Simulation summary

| Formula | Symmetry | Case | Theory | Remark | ¹⁷O quadrupole coupling constant [MHz] | N↑ − N↓ in the atom's Voronoi cell [electrons] |
|---|---|---|---|---|---|---|
| alpha-quartz SiO2 | P3221, no. 154 | Au replacing Si (Au(Si)), charge +1, spin 1, about C1 symmetry, nucleus: O with 1 Si at 1.65 Å and 1 Au at 1.87 Å, 1.87 Å from the atom with the most spin, the lower in isotropic coupling's size of 2 such | r2SCAN on HSE06 geometries | - | 7.14 | 0.308 |
| wurtzite ZnO | P63mc, no. 186 | vacancy–vacancy defect pair (V(O)–V(O)), charge +1, spin 1/2, about C1 symmetry, nucleus: O with 4 Zn at 1.94 to 1.99 Å, 1.94 Å from the atom with the most spin, mean of 2 alike | r2SCAN on HSE06 geometries | this charge is never the stable one | -0.92 | 0.028 |